Calculated properties

Nb3Cr2Ru (P4/mmm)
functional: DFT-r2SCAN
elastic stiffness C44: 36.6 GPa
elastic stiffness C66: 48.3 GPa